Simulation summary

Calculations on oxygen vacancy near the a-HfO₂/a-In₂O₃ interface (6.5 Å into the amorphous In2O3 from interface 2, at a site bonded to 4 In) with DFT (r2SCAN) (remark: one site in one model; one charge is only metastable; the glass itself may hold the carrier; not converged with the cell's size; the same calculation in HSE06 missed its lab check) yield a +1/0 trap level above the valence band edge of amorphous In₂O₃ of 1.22 eV.